{"formula": "antiperovskite Ca3SbN", "xc": "HSE06 hybrid DFT", "formation energy from the elements [eV/atom]": -1.16}
{"formula": "Th2Ru12P7", "sg": "P-6", "xc": "r2SCAN meta-GGA", "magnetic moment per atom [Bohr magnetons per atom]": 0.00}
{"formula": "laitakarite (Bi4Se3)", "xc": "r2SCAN+D4", "Wulff shape elongation": 1, "equilibrium crystal shape (ECS) flatness": 2.42, "Wulff area ratio A_{hkl}/A_total for the dominant form [%]": 46, "area-weighted mean surface energy from the Wulff construction [J/m^2]": 0.31, "nanoparticle formation energy (size 5 nm) [eV/atom]": -0.219, "equilibrium morphology sphericity": 0.82}
{"formula": "hexagonal Ni3MnSc2", "sg": "P63/mmc", "xc": "r2SCAN meta-GGA", "V/N [Å^3/atom]": 14.2}
{"formula": "tetragonal Ta2Te", "sg": "P4/nmm", "xc": "rev-vdW-DF2", "volumetric mass density [g/cm3]": 12.57, "signed distance to the hull of all other phases (positive above) [meV/atom]": -7, "D(EF) [per eV per atom]": 0.81}
{"formula": "rhombohedral AlCdSbTe", "sg": "R3m", "xc": "HSE06+D3", "theoretical band-gap energy [eV]": 2.01}
{"formula": "tetragonal SnIn2Se", "sg": "I-42d", "xc": "r2SCAN+rVV10", "formation energy from the elements [eV/atom]": -0.28}
{"formula": "chalcopyrite SnBeAs2", "sg": "I-42d", "xc": "r2SCAN+rVV10", "volumetric mass density [g/cm3]": 5.24, "signed distance to the hull of all other phases (positive above) [meV/atom]": -77, "E_coh [eV/atom]": 3.62}
{"formula": "hexagonal ZnKP", "sg": "P63/mmc", "xc": "r2SCAN meta-GGA", "B0 [GPa]": 42}
{"formula": "tetragonal InCd2AgSe4", "sg": "I-42m", "case": "start: r²SCAN, carriers: both", "xc": "G0W0 from r2SCAN", "minimum eigenvalue of the G0W0 electron effective mass tensor [m0]": 0.10, "G₀W₀ conduction-band effective mass in the heavy-mass direction [m0]": 0.11, "assured G0W0 electron DOS effective mass [m0]": 0.10, "G0W0 Fermi surface complexity factor for electrons": 0.9, "assured Fermi surface complexity factor for electrons from G0W0": 0.9, "single-shot GW effective mass of holes in the lightest direction [m0]": 0.56}
{"formula": "orthorhombic TiLa2O5", "case": "(210) surface plane", "xc": "r2SCAN meta-GGA", "surface energy γ [J/m^2]": 0.66}
{"formula": "orthorhombic Zn7Mg40PbN32", "sg": "Imm2", "xc": "r2SCANh", "V/N [Å^3/atom]": 12.3}
{"formula": "cubic Bi3SmO6", "sg": "Ia-3", "xc": "r2SCAN meta-GGA", "remark": "4f moments left out", "magnetic moment per atom [Bohr magnetons per atom]": 0.00}
{"formula": "BaHf4S8", "sg": "R-3m", "xc": "r2SCAN+rVV10", "volumetric mass density [g/cm3]": 5.45, "signed distance to the hull of all other phases (positive above) [meV/atom]": 13, "E_coh [eV/atom]": 6.06, "D(EF) [per eV per atom]": 0.32}
{"formula": "rhombohedral Cr3Mg2SbS8", "sg": "R-3m", "xc": "r2SCAN meta-GGA", "V/N [Å^3/atom]": 20.1}
{"formula": "tetragonal Mo2Cs3N5", "sg": "I41", "xc": "r2SCAN meta-GGA", "volumetric mass density [g/cm3]": 4.77, "signed distance to the hull of all other phases (positive above) [meV/atom]": 27, "E_coh [eV/atom]": 4.28}